First-principles data

crystal  space group  system  method  remark  ε$_s$  lab value
Ruddlesden-Popper Ba$_2$SnO$_4$  -  (001)-plane biaxial strain: -1.6%  DFT-PBEsol  -  18.3  -
Zn$_2$Sb$_2$O$_7$  C2/m, #12  -  DFT-PBEsol  -  12.1  -
ordered Cs$_{0.5}$K$_{0.25}$Rb$_{0.25}$CaSb  I4mm, #107  -  DFT-PBEsol  -  12.4  -
ordered GaSe$_{0.75}$S$_{1.25}$  P1, #1  +2.4% equibiaxial strain in (001), other strain components zero  DFT-PBEsol  doubtful  11.8  -
ZnS  P3m1  +5.4% shear strain between [0001] and [1-100]  DFT-PBEsol  -  9.0  unstrained ZnS (cubic, F-43m): static permittivity = 8.2 (single crystal, free (constant stress))
ordered Mg$_{0.4}$Cd$_{0.6}$S  R-3m, #166  (10-10)-plane biaxial strain: -2%  DFT (r2SCAN)  -  20.3  -
CsBa$_2$TaO$_5$  Immm, #71  -  DFT (r2SCAN)  doubtful: two programs disagree under PBEsol  61.4  -
cubic CsYbCl$_3$  -  -  DFT-PBEsol  -  9.4  -